- delta-zirconium dihydride, r2SCAN structure: r²SCAN + Boltzmann transport with a constant mean free path (remark: this method missed its lab check; the lattice has imaginary phonons at 295 K in one or more functionals) normal Hall coefficient at 295 K (low field, negative for n-type conduction) -1.43 ×10⁻¹⁰ m³/C
- CHCHCHCHCHCHCCH* on Al-terminated θ-CuAl$_2$(001): RPBE//rev-vdW-DF2 (remark: the same calculation in rev-vdW-DF2 missed its lab check) formation energy ΔE$_f$ with respect to gaseous CH$_4$ and H$_2$ 10.66 eV
- gas-phase dissociative ionization e⁻ + FeCpCl → FeCp⁺ + Cl + 2 e⁻: B2GP-PLYP-D3(BJ)//ωB97X-D3(BJ) (remark: not checked against measurements) thermodynamic threshold (T = 0 K) 11.39 eV
- gas-phase reaction SiMe2Cl2 + H2O → SiMeCl2(OH) + CH4: transition-state theory on r²SCAN-D4//PBE0-D3(BJ) (remark: not checked against measurements; the barrier from the reactants' complex may be much higher) log10(k′/s⁻¹), with k′ the pseudo-first-order rate constant at 100 Pa co-reactant and 200 °C -16.7, log10(k′/s⁻¹), with k′ the pseudo-first-order rate constant at 100 Pa co-reactant and 300 °C -13.4, log10(k′/s⁻¹), with k′ the pseudo-first-order rate constant at 100 Pa co-reactant and 400 °C -11.1
- gas-phase reaction CFCl3 → CCl3 + F: PBE0-D3(BJ) bond dissociation energy at 298 K (as an enthalpy) 420.6 kJ/mol, reaction entropy ΔS$_r$ (298 K, 1 bar) 151 J/(mol K)
- β-silicon nitride, phosphorus dopant on a nitrogen site (P$_\text{N}$), 6h N site, charge +1, 1 unpaired electron, no free-carrier scattering, 1e20 defects/cm³, averaged over directions: HSE06 (partly with r²SCAN force constants) + T-matrix and Boltzmann transport (remark: the same calculation in r2SCAN missed its lab check on dopants that give free carriers; the defect's scattering is probably a little low; leaves out scattering by the defect's spin or reorientation; this method makes the pure crystal's conductivity far too high; a defect's relative effect may be much too large) relative decrease in lattice thermal conductivity κ$_L$ at 300 K 63 %
- amorphous Ga-Zn oxide (Ga:Zn = 1:1), Ga atom (neighbours O at 1.82, 1.83 and 1.92 Å; nearest metal Ga at 3.11 Å; 1.88 Å from the defect) with the most spin in its sphere at an O vacancy (charge +1; the missing O was bonded to 2 Ga and 1 Zn; nearest metals Ga at 1.9 Å, Ga at 1.9 Å, Ga at 3.5 Å, Ga at 3.6 Å and Zn at 3.6 Å): r²SCAN (remark: not checked against measurements; a learned potential made the glass; the structure isn't a minimum in HSE06; this method's Ga and In couplings were 30 to 70% too small in two measured radicals; the isotropic part lacks core polarization; this form is never the stable one in HSE06) isotropic component of the ⁶⁹Ga hyperfine coupling tensor 1542 MHz, ⁶⁹Ga principal HFCC (smallest in magnitude) 1479 MHz, intermediate-magnitude principal value of the ⁶⁹Ga hyperfine tensor 1480 MHz, largest-magnitude ⁶⁹Ga A-tensor principal component 1666 MHz
- non-crystalline In-Zn oxide of metal composition In:Zn = 1:3, O atom (bonded to 1 In and 3 Zn; 2.88 Å from the defect) at interstitial H (charge -1; as H on metal; nearest metals In at 2.0 Å, In at 2.1 Å, Zn at 2.4 Å, Zn at 2.6 Å and Zn at 2.7 Å): LAK on r²SCAN geometries (remark: such values missed their lab check; a learned potential made the glass; usually not the lowest form at this charge) C_Q (e²qQ/h) of ¹⁷O -2.66 MHz
- vacancy-compensated La-doped ZrO$_2$ (monoclinic, P21/c) with 6.25% La on cation sites and 1.56% vacancies on O sites, clamped to the polar phase's (111) plane at +3% biaxial strain, in its own lowest orientation, one quasi-random Zr30La2O63 cell: HSE06 on r²SCAN+rVV10 geometries (remark: not checked against measurements) calculated E$_g$ (counting any defect levels) 5.05 eV
- fluorinated silicate glass (SiOF) containing 7 at.% F (Si$_{36}$F$_8$O$_{68}$ cell), reaction Si-O + HCl → Si-Cl + H-O of one molecule with one Si-O bond, at one 1.6 Å bond picked as typical, with the attacked Si bonded to 3 O and 1 F, and the leaving O to 2 Si at an angle of 136° to the bond: rev-vdW-DF2 on r²SCAN+rVV10 geometries (remark: barely checked against measurements; the glass is a bond-switching model; probably about 0.2 eV too low, to judge by coupled cluster on molecules; the highest of 2 saddles) transition state energy E$_{TS}$ (referenced to the free gas and pristine glass) 1.64 eV, activation energy E$_a$ from the lowest-energy pre-reaction state at the bond 0.71 eV
- Si-O bond breaking by HF(aq) plus H$_3$O⁺(aq) in SiO$_2$ modeled as a Si(OSiH$_3$)$_2$F-OSiH$_3$ cluster, 3 further explicit waters, etchant at 1 mol/L, its parts already together, associative path: ωB97M-V/C-PCM//B3LYP-D4 (remark: this method missed its lab check; the change with temperature is unreliable) decadic logarithm of the Eyring–Polanyi rate per bond in s⁻¹ at 80 °C with the pre-formed etchant complex at 1 mol dm⁻³ -1.0
- thermal ALD cycle MoCl$_5$ / purge / SiH$_4$ / purge for Mo on Mo(321), doses: 10 Pa for 2 s then 100 Pa for 10 s, with 5 s purges: a mean-field microkinetic model on optB88-vdW//rev-vdW-DF2 (worse than guessing on published processes) (remark: this model missed its lab check; every site acts as a step edge in the model; some by-products' volatility is assumed) upper temperature limit of the ALD window (scanned from 50 to 400 °C) 400 °C
- an isolated pair of neutral Ar and Nb atoms, lowest electronic state found: scalar-relativistic r²SCAN highest occupied molecular orbital energy at a separation of 0.25 Å -5.22 eV, highest occupied molecular orbital energy at a separation of 0.3 Å -4.93 eV, highest occupied molecular orbital energy at a separation of 0.35 Å -4.86 eV, highest occupied molecular orbital energy at a separation of 0.4 Å -3.67 eV, highest occupied molecular orbital energy at a separation of 0.45 Å -3.55 eV, highest occupied molecular orbital energy at a separation of 0.5 Å -4.14 eV
- α-quartz silica [P3$_2$21], boron dopant on a silicon site (B$_\text{Si}$), in the growth that favours it most, with chemical potentials relative to the elements of -4.7 eV for B and -6.86 eV for Si: r²SCAN with HSE06 band edges (remark: an unsure finite-size correction; not checked against measurements) formation energy at the VBM for charge state +3 2.21 eV
- amorphous mixed oxide of indium, gallium and zinc in the atomic proportions 1:2:1, O atom (bonded to 2 In and 1 Ga; 2.96 Å from the defect) at an O vacancy (charge 0; the missing O was bonded to 3 In and 1 Ga; nearest metals In at 1.3 Å, Ga at 2.0 Å, In at 2.4 Å, In at 2.5 Å and Zn at 3.1 Å): r²SCAN (remark: not checked against measurements; a learned potential made the glass; with the core hole its sign may differ) initial-state O 1s binding energy relative to the average for oxygen in the defect-free film -0.08 eV, initial-state contribution to the O 1s binding energy shift, referenced to the same atom with no defect present 0.22 eV
- electron-impact cracking of SiHFCl$_2$ gas to SiHCl$_2$⁺ + F + 2e⁻: PBE0-D3(BJ)//ωB97X-D3(BJ) (remark: not checked against measurements) thermodynamic threshold (T = 0 K) 14.26 eV
- Gd,Sc-codoped polar orthorhombic (Pca2_1) Hf$_{0.5}$Zr$_{0.5}$O$_2$ with Gd on 3.12% and Sc on 3.12% of the cation sites and compensating vacancies on 1.56% of the O sites, stress-free, one quasi-random Hf15Zr15GdScO63 cell, single domain, axis 1 the long one and 3 along the polarization as counted from fluorite: GGA-PBEsol (remark: not checked against measurements) C$_{11}$ 363 GPa, C$_{22}$ 374 GPa, C$_{33}$ 371 GPa, C$_{23}$ 125 GPa, C$_{13}$ 117 GPa, C$_{12}$ 147 GPa
- wurtzite Ga$_{0.75}$Sc$_{0.25}$N containing 8.33 at.% gadolinium relative to total cations, stress-free, one quasi-random Ga32Sc12Gd4N48 cell, single domain: DFT-LDA (remark: the same calculation in r2SCAN+rVV10 missed its lab check) piezoelectric tensor component d$_{33}$ 15.5 pm/V, piezoelectric tensor component d$_{31}$ -6.0 pm/V, piezoelectric tensor component d$_{15}$ -4.4 pm/V, clamped-film piezoelectric coefficient d33,f along c 8.90 pm/V
- distorted cubic TaN(100) without adsorbates, C atom (in C3H10NSi; bonded to 3 H and Si; one of 2 alike) of reacted SiMe3(NHSiMe3) (split into C3H10NSi (on Ta) and C3H9Si (on Ta)), coverage 0.65 per nm²: RPBE ΔSCF on r²SCAN+rVV10 geometries (remark: its lab check passed, but had no case like this; the thin slab distorts; the surface is metastable, as it has a lower form; the slab is probably too thin, so it may be 0.4 eV off; other products may be lower; the hole is probably overscreened in this small cell; a charge-transfer final state, so the main line may lie higher) Fermi-referenced C 1s XPS binding energy calibrated to a single measured peak 285.20 eV
- Ge at an Ta site in a-Ta$_2$N, mean over sites: r²SCAN (remark: not checked against measurements; a learned potential made the glass) formation energy of the substitutional atom, bulk Ge and Ta references 1.72 eV
- the gas-phase reaction Co(tmeda)Cl2 → Co(CH3N(CH2)CH2CH2N(CH3)CH3)Cl + HCl, tmeda: tetramethylethylenediamine: rev-vdW-DF2//ωB97M-V (remark: the same calculation in ωB97M-V missed its lab check on main-group barriers; the saddle lies below the separated products; a bond opens before this saddle, over an unknown barrier) ΔH‡(298 K), single step 190.9 kJ/mol
- w-aluminum nitride, silver dopant on an aluminum site (Ag$_\text{Al}$), in its lowest form at each charge: HSE (remark: not checked against measurements) charge-state -1 relaxation volume, Fermi level pinned to the valence band edge 9.6 Å3, relaxation volume (charge state -1, electron reservoir at the CBM) 2.6 Å3, strain derivative of the defect formation energy, dE_f/dε, for biaxial tension in the (001) plane, q = -1, E$_F$ at the VBM -340 meV/%, rate of change of formation energy with axial tensile strain, stress applied along [100] only, charge -1, electron chemical potential at the valence band maximum -121 meV/%
- gaseous Al(O)H, name: hydridooxoaluminium: r²SCAN-D4//ωB97X-D3(BJ) (remark: not checked against measurements) vertical IP 10.00 eV, adiabatic IP 9.74 eV, AEA 1.17 eV, anion vertical electron detachment energy (VEDE) 1.75 eV
- aqueous Si-O scission with H$_2$SO$_4$ as the etching species (SiF$_3$-OSiH$_3$ cluster for SiO$_2$), 3 further explicit waters, etchant at 1 mol/L, its parts already together, associative path: LC-ωPBE-D3(BJ)/SMD//B3LYP-D4 (remark: this method missed its lab check; the change with temperature is unreliable) decadic logarithm of the Eyring–Polanyi rate per bond in s⁻¹ at 80 °C with the pre-formed etchant complex at 1 mol dm⁻³ 1.0, decadic logarithm of the Eyring–Polanyi rate per bond in s⁻¹ at 160 °C with the pre-formed etchant complex at 1 mol dm⁻³ 1.4
- Ni(dmap)2 adsorbed on Ni-terminated δ-Ni2Si(100) (axes b < a < c), dmap: 1-dimethylamino-2-propoxide: detailed balance with unit sticking on rev-vdW-DF2 (remark: this method missed its lab check on binding energies) log10 of the rate constant for desorption in s⁻¹ at 200 °C -8.8, log10 of the rate constant for desorption in s⁻¹ at 300 °C -4.0, log10 of the rate constant for desorption in s⁻¹ at 400 °C -0.7
- an isolated pair of neutral Br and Rh atoms, lowest electronic state found, relative to the separate atoms: scalar-relativistic Hartree-Fock (remark: not checked against measurements) interaction energy at a separation of 0.9 Å 294.2 eV, interaction energy at a separation of 1 Å 183.6 eV, interaction energy at a separation of 1.1 Å 114.7 eV, interaction energy at a separation of 1.2 Å 72.59 eV, interaction energy at a separation of 1.3 Å 46.19 eV, interaction energy at a separation of 1.4 Å 29.48 eV
- isolated neutral Ne–Cl atom pair, lowest electronic state found, relative to the separate atoms: scalar-relativistic LDA (remark: not checked against measurements) interaction energy at a separation of 0.9 Å 55.17 eV, interaction energy at a separation of 1 Å 35.26 eV, interaction energy at a separation of 1.1 Å 23.49 eV, interaction energy at a separation of 1.2 Å 16.23 eV, interaction energy at a separation of 1.3 Å 11.40 eV, interaction energy at a separation of 1.4 Å 7.934 eV
- near-interfacial H_i defect in the SiO$_2$-on-4H-SiC(1$\bar{1}$00) structure, 2.9 Å into the 4H-SiC from interface 1, bonded to 1 C + 1 Si at charge +1, bonded to 3 Si at charge -1: TASK (remark: one site in one model; its depth differs with its charge; the same calculation in HSE06 missed its lab check) position of the +1/-1 charge transition level relative to the valence-band maximum of 4H-SiC 1.63 eV
- 3C-silicon carbide, niobium dopant on a carbon site (Nb$_\text{C}$), charge +1, Nb relaxed off the site, no free-carrier scattering: HSE06 (partly with r²SCAN force constants) + T-matrix and Boltzmann transport (remark: the same calculation in r2SCAN missed its lab check on dopants that give free carriers; the defect's scattering is probably a little low; may not be converged in the phonon mesh; from a small supercell, whose images affect the defect strongly) critical defect density n$_c$ for a 10% loss of lattice thermal conductivity (LTC) at 300 K 1.2e+18 per cm³, critical defect density n$_c$ for a 50% loss of lattice thermal conductivity (LTC) at 300 K 2.7e+19 per cm³
- amorphous mixed oxide of indium, gallium and zinc in the atomic proportions 1:3:6, Ga atom (neighbours O at 1.90, 1.93, 1.97, 2.00 and 2.13 Å; H at 1.78 Å; nearest metal Ga at 2.75 Å; 1.78 Å from the defect) at interstitial H (charge 0; as H on metal; nearest metals Ga at 1.8 Å, Ga at 2.5 Å, Zn at 2.7 Å, Zn at 3.1 Å and Zn at 3.3 Å): HSE06 on r²SCAN geometries (remark: a learned potential made the glass; this method's Ga and In couplings were 30 to 70% too small in two measured radicals; the isotropic part lacks core polarization; this form is never the stable one in HSE06) isotropic component of the ⁶⁹Ga hyperfine coupling tensor -300 MHz, ⁶⁹Ga principal HFCC (smallest in magnitude) -259 MHz, intermediate-magnitude principal value of the ⁶⁹Ga hyperfine tensor -318 MHz, largest-magnitude ⁶⁹Ga A-tensor principal component -322 MHz
- gaseous ZrCl4(NCMe), name: (acetonitrile)tetrachlorozirconium: binary-encounter-Bethe (BEB) theory on Hartree-Fock orbitals with an ωB97M-V threshold (remark: not checked against measurements; Hartree-Fock's electronic state may differ from DFT's) total electron ionization cross section at 100 eV 21.2 Å², total electron ionization cross section at 200 eV 16.7 Å², total electron ionization cross section at 500 eV 9.70 Å², total electron ionization cross section at 1000 eV 5.86 Å²
- electron-induced dipolar dissociation of gaseous RhH(PF$_3$)$_3$ into H⁻ and Rh(PF$_3$)$_3$⁺: ωB97M-V//ωB97X-D3(BJ) (remark: not checked against measurements) thermodynamic threshold (T = 0 K) 9.72 eV